Hg$_{2}$BeTe$_{3}$ (#36) was studied in r2SCAN and r2SCAN+rVV10, where its maximum polar-mode LO frequency ω$_{LO}$ equals 450 cm⁻¹.
Within r²SCAN, RbY(TeO$_{3}$)$_{2}$ (#62) is found to have a maximum polar-mode LO frequency ω$_{LO}$ of 822 cm⁻¹.
Within r²SCAN, Cu2GaAlS4 (I-42m) is found to have a maximum polar-mode LO frequency ω$_{LO}$ of 467 cm⁻¹.
Within r²SCAN, 2H-CuScO2 (P63/mmc) is found to have a maximum polar-mode LO frequency ω$_{LO}$ of 747 cm⁻¹.
Mg$_{2}$TeSe (#160) was studied in r2SCAN and r2SCAN+rVV10, where its maximum polar-mode LO frequency ω$_{LO}$ equals 329 cm⁻¹.
Within r²SCAN, SrGaGeH (#156) is found to have a maximum polar-mode LO frequency ω$_{LO}$ of 1292 cm⁻¹.
Within r2SCAN+U and HSE06, CaV$_{2}$O$_{5}$ (#63) is found to have a maximum polar-mode LO frequency ω$_{LO}$ of 1077 cm⁻¹.
Within r²SCAN, orthoenstatite-type magnesium metagermanate is found to have a maximum polar-mode LO frequency ω$_{LO}$ of 921 cm⁻¹.
magnesium monoxide (#221) was studied in r²SCAN, where its maximum polar-mode LO frequency ω$_{LO}$ equals 628 cm⁻¹. In experiments on MgO (NaCl type, Fm-3m), the zone-centre LO phonon is 717 cm⁻¹ (infrared reflection analysis).
calcium dioxide (#15) was studied in r²SCAN, where its maximum polar-mode LO frequency ω$_{LO}$ equals 504 cm⁻¹.
GaAl4Sb5 (Imm2) was studied in r2SCAN and r2SCAN+rVV10, where its maximum polar-mode LO frequency ω$_{LO}$ equals 335 cm⁻¹.
Ba(O$_{2}$)$_{3}$ (#15) was studied in r2SCAN and HSE06, where its maximum polar-mode LO frequency ω$_{LO}$ equals 1254 cm⁻¹.
Within r²SCAN, Mg3BeAl8O16 (P63mc) is found to have a maximum polar-mode LO frequency ω$_{LO}$ of 986 cm⁻¹.
Within r²SCAN, Y$_{6}$SeO$_{12}$ (#148) is found to have a maximum polar-mode LO frequency ω$_{LO}$ of 664 cm⁻¹.
Within r²SCAN, ZrNb(PO$_{4}$)$_{3}$ (#161) is found to have a maximum polar-mode LO frequency ω$_{LO}$ of 1266 cm⁻¹.
Within r²SCAN, orthorhombic perovskite sodium trifluorozincate is found to have a maximum polar-mode LO frequency ω$_{LO}$ of 503 cm⁻¹.